Computed values

LAK on r2SCAN geometries run on amorphous InGaZnO4 of low density (5.24 g/cm³), In atom (bonded to 4 O and 1 H; to 5 O without the defect; 1.90 Å from the defect) at an O vacancy holding one H (charge +1; as H on metal; the missing O was bonded to 2 In and 1 Ga; nearest metals In at 2.0 Å, Ga at 2.0 Å, In at 2.1 Å, Ga at 3.0 Å and In at 3.5 Å) (remark: such values missed their lab check, which had only other elements; a learned potential made the glass) finished: indium-115 quadrupolar coupling C_Q = 282 MHz